Calculated properties

| crystal | system | method | remark | result |
|---|---|---|---|---|
| (Mg, Hf)-codoped w-AlN with Mg on 16.7% and Hf on 16.7% of cation sites | (0001) film at +2% biaxial strain, one quasi-random Al32Mg8Hf8N48 cell, uniform polarization reversal through the layered hexagonal structure | r²SCAN+rVV10 | - | volume per cation site at the transition state 20.83 Å³; c/a ratio in the transition-state geometry 1.338; calculated E_gap (at the transition state) 1.27 eV |
| S-substituted tetragonal Hf0.5Zr0.5O2 (P42/nmc) with S on 1.56% of the anion sites | stress-free, one quasi-random Hf16Zr16O63S cell | r²SCAN+rVV10 | - | cell volume normalized per cation site 34.00 Å³ |
| polar orthorhombic (Pca21) ZrO2 with Al on 12.5% of the cation sites and compensating vacancies on 3.12% of the O sites, with the dopants filling adjacent cation planes in turn, normal to the polar phase's a axis | stress-free, Zr28Al4O62 cell, uniform polarization reversal with the polar and spacer layers swapping roles | r²SCAN+rVV10 | the polar phase is strongly distorted | volume per cation site at the transition state 33.40 Å³; calculated E_gap (at the transition state) 3.95 eV |
| Ga-doped Pbcn Hf0.75Zr0.25O2 (6.25 cat.% Ga) with compensating O vacancies on 1.56% of O sites | stress-free, one quasi-random Hf23Zr7Ga2O63 cell | r²SCAN+rVV10 | - | cell volume normalized per cation site 36.02 Å³ |
| polar orthorhombic (Pca21) HfO2 with Nd on 6.25% of the cation sites and compensating vacancies on 1.56% of the O sites | (111) film at 0% biaxial strain, one quasi-random Hf30Nd2O63 cell, lowest unconstrained path found for polarization reversal in 32 formula units | r²SCAN+rVV10 | 4f levels left out | volume per cation site at the transition state 33.47 Å³; calculated E_gap (at the transition state) 4.05 eV |
| Mg-Hf co-doped h-BN-like GaN (8.33% Mg, 8.33% Hf of cation sites), constrained to be planar | clamped to the wurtzite phase's (0001) plane at 0% biaxial strain, one quasi-random Ga40Mg4Hf4N48 cell | r²SCAN+rVV10 | - | cell volume normalized per cation site 22.37 Å³; axial ratio 1.535; average in-plane normal stress, (σ1 + σ2)/2, tension positive -18.7 GPa |
| (Zn, Zr)-codoped w-AlN with Zn on 8.33% and Zr on 8.33% of cation sites | (0001) film at 0% biaxial strain, one quasi-random Al40Zn4Zr4N48 cell, lowest unconstrained path found for polarization reversal in 48 formula units | r²SCAN+rVV10 | - | volume per cation site at the transition state 22.04 Å³; c/a ratio in the transition-state geometry 1.606; calculated E_gap (at the transition state) 2.48 eV |
| non-polar orthorhombic (Pbcn) HfO2 with Y on 3.12% of the cation sites and P on 3.12% of the cation sites | stress-free, one quasi-random Hf30YPO64 cell | r²SCAN+rVV10 | - | cell volume normalized per cation site 36.26 Å³ |